Simulation summary

When gaseous LaOF (name: fluorooxolanthanum) is calculated with binary-encounter-Bethe (BEB) theory on Hartree-Fock orbitals with an ωB97M-V threshold (remark: not checked against measurements; Hartree-Fock's electronic state may differ from DFT's), the total electron-impact ionization cross section Q$_{ion}$(10 eV) is 0.144 Å², the total electron-impact ionization cross section Q$_{ion}$(12 eV) is 0.701 Å², the total electron-impact ionization cross section Q$_{ion}$(15 eV) is 1.61 Å², the total electron-impact ionization cross section Q$_{ion}$(20 eV) is 3.18 Å², the total electron-impact ionization cross section Q$_{ion}$(30 eV) is 5.24 Å² and the total electron-impact ionization cross section Q$_{ion}$(50 eV) is 7.35 Å².

We ran binary-encounter-Bethe (BEB) theory on Hartree-Fock orbitals with an ωB97M-V threshold on gaseous AlCl(OiPr) (name: chloro(isopropoxo)aluminium) (remark: not checked against measurements) and found that its total electron-impact ionization cross section Q$_{ion}$(10 eV) is 0.285 Å², its total electron-impact ionization cross section Q$_{ion}$(12 eV) is 0.596 Å², its total electron-impact ionization cross section Q$_{ion}$(15 eV) is 1.92 Å², its total electron-impact ionization cross section Q$_{ion}$(20 eV) is 5.31 Å², its total electron-impact ionization cross section Q$_{ion}$(30 eV) is 10.2 Å² and its total electron-impact ionization cross section Q$_{ion}$(50 eV) is 14.2 Å².

When gaseous Ni(CO)2(PF3) (name: dicarbonyl(trifluorophosphine)nickel) is calculated with binary-encounter-Bethe (BEB) theory on Hartree-Fock orbitals with an ωB97M-V threshold (remark: not checked against measurements; its ionization threshold is unsure; Hartree-Fock's electronic state may differ from DFT's), the total electron-impact ionization cross section Q$_{ion}$(10 eV) is 0.102 Å², the total electron-impact ionization cross section Q$_{ion}$(12 eV) is 0.312 Å², the total electron-impact ionization cross section Q$_{ion}$(15 eV) is 0.788 Å², the total electron-impact ionization cross section Q$_{ion}$(20 eV) is 2.01 Å², the total electron-impact ionization cross section Q$_{ion}$(30 eV) is 5.74 Å² and the total electron-impact ionization cross section Q$_{ion}$(50 eV) is 10.0 Å².

When gaseous RuH2 (name: ruthenium dihydride) is calculated with binary-encounter-Bethe (BEB) theory on Hartree-Fock orbitals with an ωB97M-V threshold (remark: not checked against measurements; Hartree-Fock's electronic state may differ from DFT's), the total electron-impact ionization cross section Q$_{ion}$(10 eV) is 0.225 Å², the total electron-impact ionization cross section Q$_{ion}$(12 eV) is 0.742 Å², the total electron-impact ionization cross section Q$_{ion}$(15 eV) is 2.03 Å², the total electron-impact ionization cross section Q$_{ion}$(20 eV) is 3.77 Å², the total electron-impact ionization cross section Q$_{ion}$(30 eV) is 5.72 Å² and the total electron-impact ionization cross section Q$_{ion}$(50 eV) is 6.97 Å².